| compound | symmetry | system | theory | result |
|---|---|---|---|---|
| Yb2PdPtSb2 | P-4m2 | - | SevenNet-l3i5 (machine-learned potential) | elastic modulus C44 24.70 GPa; polycrystalline Poisson's ratio ν (Hill average) 0.346; isotropic aggregate V_P 3.267 km/s; v_t (polycrystal) 1.584 km/s; θ_D^el 183.1 K |
| orthorhombic LaPd4Zn | Cmmm, #65 | - | SevenNet-0 (machine-learned potential) | wavenumber of the lowest-lying optical phonon at the Brillouin zone centre (negative if imaginary) 24.35 cm⁻¹ |
| BeSiAs2 | Amm2 | - | HSE06 | theoretical E_g^dir 0.714 eV; reciprocal of the direction-averaged inverse hole effective mass 0.306 m_e |
| triclinic C6H6In2F2O4 | P-1, #2 | - | HSE06+D3 | effective mass of electrons 0.99 m_e |
| cubic ErPdBi | F-43m, #216 | - | PBEsol+SOC | total magnetic moment per atom 0.84 μB per atom |
| tetragonal PdAl3Bi3 | I4mm, #107 | - | HSE06 | E_form -0.09 eV atom⁻¹ |
| rhombohedral NaRhS2 | R3m, #160 | - | HSE06 | theoretical E_g 2.00 eV |
| orthorhombic BaCuSi2 | Cmcm, #63 | - | PBEsol | bulk modulus 71 GPa |
| LaRuSnSi | P21/m | - | r2SCAN | calculated density 7.384 g cm⁻³; average nearest-neighbor distance ⟨d_NN⟩ 2.617 Å; cell parameter a 4.558 Å; b lattice parameter 4.382 Å; unit-cell edge length c 8.935 Å; lattice parameter β (conventional cell) 102.9 deg |
| rhombohedral MgPb3S2Se2 | R-3m, #166 | - | SevenNet-l3i5 (machine-learned potential) | bulk modulus 54 GPa |
| triclinic ZnAs2F12 | P-1, #2 | - | PET-MAD-S 1.6+D3(BJ) (machine-learned potential) | Voigt–Reuss–Hill shear modulus 13.41 GPa; VRH-averaged elastic modulus E 33.86 GPa; polycrystalline Poisson's ratio ν (Hill average) 0.262 |
| VSi2C3 | Cmc21 | Cmc21 order with 33% unlike pairs | PBEsol+DMFT | largest screened d-shell local moment in the paramagnetic phase 0.254 μ_B; instantaneous d-shell moment (maximum over sites) 1.752 μ_B; effective mass enhancement 1.256 |
| cubic Ti3As | Pm-3n, #223 | - | rSCAN | average DOS within approximately ±0.2 eV of the Fermi level 1.451 states/eV per atom |
| tetragonal Zr2Pd2InAs | I-42d, #122 | - | r2SCAN | elastic modulus C13 103.8 GPa; elastic modulus C33 179.7 GPa; elastic modulus C44 62.15 GPa; polycrystalline Poisson's ratio ν (Hill average) 0.320; isotropic aggregate V_P 5.023 km/s; v_t (polycrystal) 2.585 km/s |
| V2Cr2Al5 | Immm | +2% biaxial strain in the (001) plane | r2SCAN | cell volume per atom 15.4 Å³ per atom |
| monoclinic W2N3I3 | Pm, #6 | fixed U2N3I3 cell | HSEsol | theoretical E_g 0.55 eV |